Simulation summary

F3Lu (P6_3/mmc) by BEEF-vdW => hole mass (harmonic mean over directions) 2.557 m_e
AlAuO4Si (I-4) by PBEsol => hole mass (harmonic mean over directions) 3.983 m_e